Simulation summary

| Compound | Case | Method | Remark | ²H quadrupolar coupling constant (C_Q) [MHz] | Quadrupolar asymmetry parameter η_Q |
|---|---|---|---|---|---|
| amorphous InGaZnO4 (cooled at 270 K/ps) | H atom (of a hydroxyl; nearest O at 0.979 and 1.95 Å; its O has Zn at 2.01 Å (which has 5 O), In at 2.14 Å (5 O)) at an O vacancy holding two H (charge +2; as one H on metal and a hydroxyl; the missing O was bonded to 2 In and 1 Ga; nearest metals Ga at 1.8 Å, In at 2.4 Å, Zn at 2.9 Å, In at 3.0 Å and In at 3.7 Å) | DFT-r2SCAN | such values missed their lab check, which had only other elements; a learned potential made the glass | 0.252 | 0.05 |